First-principles data

a-Ta2O5 (4.7 OH/nm²), C atom (bonded to 3 H and Si; one of 3 alike) of intact adsorbed SiMe3(NMe2), coverage = 0.79/nm2 by r2SCAN ΔSCF on r2SCAN+rVV10 geometries (remark: not checked against measurements; one small patch, and a learned potential made the glass; the surface is metastable, as it has a lower form; at best metastable, as a reacted form is lower) → binding-energy offset of the C 1s XPS peak from that of C bonded to 3 H and one Si in gas-phase N-(trimethylsilyl)dimethylamine -0.93 eV, C 1s core-electron binding-energy shift excluding final-state relaxation, relative to C coordinated by 3 H and Si in gas-phase SiMe₃(NMe₂) 0.17 eV, final-state contribution to the C 1s core-level shift relative to C bonded to 3 H and Si in gas-phase SiMe3(NMe2) -1.10 eV
(101) face of alpha-cristobalite SiO2 carrying 4.9 hydroxyls per square nanometre as single silanols, C atom (in C12H15HfO; bonded to 3 H and C; one of 2 alike) of the adsorbed product of the step O-Hf(MeCp)2(OMe)* + H2O → O-Hf(MeCp)2(OH)* + MeOH (earlier: Hf(MeCp)2Me(OMe) binds at O-H and loses Me as CH4), coverage = 0.61/nm2 by PBEsol ΔSCF on r2SCAN+rVV10 geometries (remark: not checked against measurements; the product may have lower forms) → core-level C 1s binding-energy shift (relative to C bonded to 3 H and C in gaseous Hf(MeCp)2Me(OMe)) 0.14 eV
clean (10-10)-oriented AlN surface, C atom (in C4F3; bonded to F and C, and to N of the surface) of reacted hexafluorobutadiene (split into 3 × F (on Al) and C4F3 (on Al and N)), coverage = 1.08/nm2 by HSE06 ΔSCF on r2SCAN+rVV10 geometries (remark: not checked against measurements; other products may be lower; less sure, as electrons probably drifted into a level that the hole pulls down) → ΔBE(C 1s) vs. C bonded to 2 F and C in C4F6(g) -2.66 eV
clean Mo(110), C atom (in C8H13Pt; bonded to H and 2 C, and to 2 Mo of the surface) of the adsorbed product of the step Pt(MeCp)Me3 → Pt(MeCp)Me2* + Me*, coverage = 0.89/nm2 by r2SCAN ΔSCF on r2SCAN+rVV10 geometries (remark: not checked against measurements; the product may have lower forms) → core-level C 1s binding-energy shift (relative to C bonded to H, 2 C and Pt in gaseous Pt(MeCp)Me3, C-C 1.43 Å, C-Pt 2.33 Å, after adding the adsorbate-free surface's work function) -1.25 eV, initial-state part of the C 1s shift (relative to C bonded to H, 2 C and Pt in gaseous Pt(MeCp)Me3, C-C 1.43 Å, C-Pt 2.33 Å, after adding the adsorbate-free surface's work function) 1.23 eV, final-state (screening) part of the C 1s shift (relative to C bonded to H, 2 C and Pt in gaseous Pt(MeCp)Me3, C-C 1.43 Å, C-Pt 2.33 Å, after adding the adsorbate-free surface's work function) -2.48 eV
4H-SiC (P63mc), O on C's site next to Ti on Si's site, 4H polytype, charge +2, on the C site with 4 Si at 1.88 to 1.90 Å and the Si site with 4 C at 1.88 to 1.89 Å, atom: C with 3 Si at 1.87 to 1.88 Å and 1 Ti at 1.97 Å, 2.0 Å from the defect by r2SCAN ΔSCF (remark: such values missed their lab check) → C 1s BE shift referenced to the same crystallographic site in the pristine host 0.45 eV, C 1s core-level binding energy shift relative to the average over C sites in the perfect crystal 0.42 eV, C 1s initial-state CLS vs. the equivalent site in defect-free bulk 0.64 eV, ΔE_B(C 1s) due to final-state effects (vs. the same site in the pristine host) -0.19 eV
buckled-dimer Si0.5Ge0.5(100)p(2×2) surface without adsorbates, C atom (bonded to H and 2 O) of intact adsorbed HCOOH, coverage = 0.82/nm2 by HSE06 ΔSCF on r2SCAN+rVV10 geometries (remark: not checked against measurements; one random arrangement of the alloy; less sure, as electrons probably drifted into a level that the hole pulls down) → C 1s BE relative to that of C coordinated to H and 2 O in HCOOH vapor -2.30 eV
hydroxylated (-111) surface of monoclinic HfO2 (2.3 terminal OH/nm², 2.3 bridging OH/nm², 2.3 H2O/nm²), C atom (bonded to 3 H and C; one of 4 alike) of intact adsorbed Hf(NEtMe)4, coverage = 0.76/nm2 by HSE06 ΔSCF on r2SCAN+rVV10 geometries (remark: not checked against measurements; at best metastable, as a reacted form is lower; a bond of the surface opens) → ΔBE(C 1s) vs. C bonded to 3 H and 1 C in Hf(NEtMe)4(g) -0.49 eV
β-Si3N4(0001) with 6.0 OH and 6.0 NH per nm², C atom (bonded to 3 H and Al; one of 2 alike) of intact adsorbed AlMe2Cl, coverage 0.67 per nm² by PBEsol ΔSCF on r2SCAN+rVV10 geometries (remark: not checked against measurements; the surface is metastable, as it has a lower form; a bond of the surface opens) → C 1s CLS (reference: C bonded to 3 H and Al in AlMe2Cl gas) -1.96 eV
bare (010) surface of NiSi (space group Pnma, b < a and b < c), C atom (bonded to 3 H and C; 3.8 Å above the adsorbate-free surface's top heavy atom; one of 2 alike) of intact adsorbed SiH2(NEt2)2, coverage = 0.44/nm2 by RPBE ΔSCF on r2SCAN+rVV10 geometries (remark: not checked against measurements; the thin slab distorts; the surface is metastable, as it has a lower form) → core-level C 1s binding-energy shift (relative to C bonded to 3 H and C in gaseous SiH2(NEt2)2, after adding the adsorbate-free surface's work function) -0.72 eV
clean Ru(0001), C atom (in C14H18Ru; bonded to 3 C) of reacted Ru(EtCp)2 (rearranged), coverage = 0.99/nm2 by r2SCAN ΔSCF on r2SCAN+rVV10 geometries (remark: not checked against measurements; other products may be lower) → core-level C 1s binding-energy shift (relative to C bonded to 3 C and Ru in gaseous Ru(EtCp)2, after adding the adsorbate-free surface's work function) -0.80 eV, initial-state part of the C 1s shift (relative to C bonded to 3 C and Ru in gaseous Ru(EtCp)2, after adding the adsorbate-free surface's work function) 2.02 eV, final-state (screening) part of the C 1s shift (relative to C bonded to 3 C and Ru in gaseous Ru(EtCp)2, after adding the adsorbate-free surface's work function) -2.82 eV
bare C54-TiSi2(001), C atom (bonded to 2 H and O, and to Si of the surface) of intact adsorbed HCHO, coverage 0.64 per nm² by r2SCAN ΔSCF on r2SCAN+rVV10 geometries (remark: not checked against measurements; the thin slab distorts; the surface is metastable, as it has a lower form) → ΔBE(C 1s) vs. C bonded to 2 H and O in HCHO(g) (adsorbate-free surface work function added) -5.26 eV, initial-state part of the C 1s shift (relative to C bonded to 2 H and O in gaseous HCHO, after adding the adsorbate-free surface's work function) -1.09 eV, final-state (screening) part of the C 1s shift (relative to C bonded to 2 H and O in gaseous HCHO, after adding the adsorbate-free surface's work function) -4.17 eV
bare InP(110), C atom (bonded to O and 2 C; one of 2 alike) of intact adsorbed acetylacetone (enol), coverage 0.68 per nm² by PBEsol ΔSCF on r2SCAN+rVV10 geometries (remark: not checked against measurements; less sure, as electrons probably drifted into a level that the hole pulls down) → core-level C 1s binding-energy shift relative to C bonded to O and 2 C in gaseous Hacac, C-O 1.25 Å, C-C 1.43 to 1.50 Å -1.13 eV